Simulation summary

* trigonal Ga₃AlNP₃ in P3m1, neutral native Ga interstitial, 32-atom simulation cell: r2SCAN meta-GGA (remark: doubtful) total spin moment per cell 0.112 Bohr magnetons, largest atomic spin magnetic moment 0.030 Bohr magnetons
* monoclinic vanadium iridium cobalt germanide V₂IrCoGe₂ in Pm: DD-r²SCANH calculated max. energy gap near E_F 0.867 eV, calculated HOMO-LUMO gap 0.867 eV
* monoclinic Rh-Pt-Pd compound RhPt₂Pd₈(110) slab in C2/m, 11.2-Å-thick slab: HSE06 hybrid DFT vacuum work function 5.0 eV
* monoclinic Sr-Ca-Mg compound SrCa₈Mg₄ in C2/m, Ca-site Ta (14-fold site), on 1 of 16 sublattice sites: r²SCAN+SOC (remark: doubtful: it includes the strain energy of another functional's geometry) energy of substitution 3.7 eV
* TaWS₃Se, S-site N (site 1 of 3) in a sheet, on 1 of 18 sublattice sites: r²SCAN+SOC (remark: doubtful) vacuum work function 5.7 eV
* orthorhombic francium zinc selenide Fr₂ZnSe₂ in Ibam, Zn-site Ga, on 1 of 6 sublattice sites: r2SCAN meta-GGA unit-cell parameter a 7.619 Å, lattice parameter b 14.76 Å, lattice constant c 6.782 Å, ⟨d⟩ from the doped site to its 4 NNs 2.645 Å, volumetric strain based on volume per atom 1.024 %
* MgLa2Zn3Al4 in P-4m2, neutral Zn vacancy (4-fold site), 30-atom cell: N12 DOS within ~0.4 eV of E_F 0.463 states/eV per atom
* tetragonal Nb-Ru-Ir compound NbRuIr₂ in P4/mmm: r²SCAN+D3(BJ)+SOC DOS within ~0.4 eV of E_F 0.647 states/eV per atom
* tetragonal magnesium zinc tin arsenide MgZnSn₂As₄ in I-4, Mg-site In, on 1 of 5 sublattice sites: r2SCAN meta-GGA (remark: doubtful) energy of substitution 1.2 eV
* tetragonal Fe-Pt-Pd-Ni compound Fe₆PtPdNi₂ in P4mm: HSEsol calculated E_g 0.0 eV
* monoclinic Pd-In-Sn compound Pd₆InSn₇ in Cm: DFT (PBEsol) formation energy per atom -0.5 eV per atom
* hexagonal zirconium platinum silicide ZrPtSi in P-62m: N12 (remark: doubtful: it includes the strain energy of another functional's geometry) formation energy per atom -1.3 eV per atom
* tetragonal silver telluride Ag₃Te₂ in P-42₁m: r²SCAN+SOC DOS within ~0.2 eV of E_F 0.694 states/eV per atom
* Ti4Mo2Si5 in C2/c, C substituting for Si (next to 4 Mo, 2 Si and 4 Ti), 1 in 20: r2SCAN meta-GGA energy of substitution 3.4 eV
* LaY4Se5 in R-3m, (11-20) surface, 8.1 Å film: TM DOS within ~0.2 eV of E_F 0.659 states/eV per atom
* orthorhombic rubidium zinc telluride Rb₂ZnTe₂ in Ibam, Te-site As, on 1 of 12 sublattice sites: PBEsol+D3 total spin moment per cell 1 Bohr magnetons, largest atomic spin magnetic moment 0.681 Bohr magnetons